First-principles data

1. InGaZnO4 in a low-density amorphous state at 5.53 g/cm³, Zn atom (bonded to 4 O; 3.39 Å from the defect) at interstitial H (charge -1; as H on metal; nearest metals Ga at 1.5 Å, Ga at 2.5 Å, Ga at 2.6 Å, Zn at 3.2 Å and Ga at 3.4 Å): r²SCAN (remark: such values missed their lab check; a learned potential made the glass; usually not the lowest form at this charge; includes a lasting rearrangement of the glass; the sign means little, as η is near 1) zinc-67 quadrupolar coupling C_Q 19.4 MHz, EFG asymmetry parameter η 0.91